Computed values

compound & symmetry & system & theory & result \\
\hline
CrHg$_{5}$Ni$_{2}$O$_{8}$ & P4/mmm, tetragonal & - & PBEsol+DMFT & largest persistent d-electron local moment in the paramagnet 2.916 Bohr magnetons; maximum equal-time d-shell moment 3.049 Bohr magnetons \\
C14 TiCr2 & P63/mmc & at 3 GPa & DFT (r2SCAN) & ΔV/V$_{0}$ -1.368 % \\